Computed values

crystal	symmetry	system	theory	result
BeHg4Se5	I-4, No. 82	+1% biaxial strain in the (001) plane	DFT-PBEsol	E_strained − E_unstrained 0.774 meV/atom; mean in-plane stress (negative in compression) 0.473 GPa
Ta2Ru	I4/mmm, No. 139	-	DFT-r2SCAN	unit cell dimension a 3.183 Å; unit-cell parameter c 9.752 Å; ρ_calc 15.56 g/cm^3; average nearest-neighbor distance 2.754 Å
FrLaS2	P6_3/mmc, No. 194	on the lattice of FrLuS2	HSEsol	theoretical E_gap 2.82 eV
La2Pd4PtAu3Ag2	Pm, No. 6	-	PET-MAD-S 1.6 (machine-learned potential)	compression modulus 105 GPa